Simulation summary

compound; symmetry; system; method; atomic volume [A^3/atom]
monoclinic V3InO7; P2_1/m, no. 11; -; PBE+U; 12.3
tetragonal La2ScInN; P4/mmm, no. 123; -; WC; 23.4
orthorhombic Ca2CdPBi; Cmc2_1, no. 36; ε_[100] = -2.25%, uniaxial; HSE06; 26.9
tetragonal VRuPd2; P4/mmm, no. 123; -; r²SCAN; 14.0